First-principles data

[r²SCAN] SrMg2Rh3 [P6/mmm, hexagonal]: volume = 18.8 Å³/atom
[HSE] Pd2BrCl3 [P-1, triclinic]: calculated least direct gap = 2.50 eV
[r²SCAN] AgPtF6 [P-1]: calculated band gap = 0.15 eV
[r²SCAN] CaCdBrF3 [R3m, rhombohedral]: net magnetic moment = 0.00 μB/atom
[GGA-PBE] scandium orthoaluminate [C2/c, monoclinic]: density = 3.47 g/cm³, cohesive energy = 6.63 eV/atom; vs expt.: ScAlO3 (perovskite, Pnma): density = 4.28 g/cm³
[GGA-PBE] K2PdBr4 [P4/mmm]: net magnetic moment = 0.00 μB/atom
[GGA-PBE] Hf4Os7Ge6 [Im-3m]: volume = 16.1 Å³/atom
[r²SCAN] molybdenum ferrite [Pma2, orthorhombic]: largest atomic moment = 3.45 μB, magnetisation = 0.02 T, size of the spin polarisation at Fermi level = 57 %; vs expt.: Fe2MoO4 (inverse spinel, Fd-3m): saturation moment per atom = 0.0257 μB (0 K)
[GGA-PBE] ReBe2 [Fd-3m, cubic]: net magnetic moment = 0.00 μB/atom
[HSE] SrCaPb [Pnma, orthorhombic]: formation energy = -0.69 eV/atom
[r²SCAN] Pt3Au [I4/mmm, tetragonal]: volume = 15.8 Å³/atom
[r²SCAN] TiTaGaC [P63mc, hexagonal]: density = 9.29 g/cm³, cohesive energy = 6.45 eV/atom, states at Fermi level = 0.398 per eV per atom